Simulation summary

## Ta4N5(001)/Sc2O3(100) interface
r2SCAN+rVV10 with HSE06 band edges results
remark: this method failed a lab check: a barrier's change between two metals on one substrate
electron barrier: 1.06 eV
hole barrier: 4.62 eV